Computed values

CaY2O4 (Fd-3m) by PBE0 → net magnetic moment 0.00 μB per atom
B2 CaO by r2SCAN+rVV10 → net magnetic moment 0.00 μB per atom
NaAc3Se4 (Pm-3m) by r2SCAN+rVV10 → net magnetic moment 0.00 μB per atom
BiLaO3 (R3c, No. 161) by r2SCANh → net magnetic moment 0.00 μB per atom
Ga4HgAs4S (Cm, No. 8) by r²SCAN → net magnetic moment 0.00 μB per atom
Zr9C2N4 (P-3c1, No. 165) by r²SCAN → net magnetic moment 0.04 μB per atom
Cd4CaLi8 (I4/mmm, No. 139) by r²SCAN → net magnetic moment 0.00 μB per atom
Sm2Ga2Te (R-3m) by rev-vdW-DF2 (remark: 4f moments left out) → net magnetic moment 0.00 μB per atom
NiTi4Sb2 (I4/mcm, No. 140) by r²SCAN → net magnetic moment 0.00 μB per atom
Zr6ZnBi2 (P-62m) by r2SCAN+rVV10 → net magnetic moment 0.00 μB per atom
Ba2La2MgTi3O12 (P1) by r²SCAN → net magnetic moment 0.00 μB per atom
Ca2PF (I41/amd, No. 141) by r²SCAN → net magnetic moment 0.00 μB per atom